{"compound": "GeBi2Te4", "system": "isolated sheet, strained +2% along both in-plane axes", "method": "PET-OMat-S (machine-learned potential)", "remark": "without LO-TO splitting", "highest optical phonon frequency at Γ [cm^-1]": 140}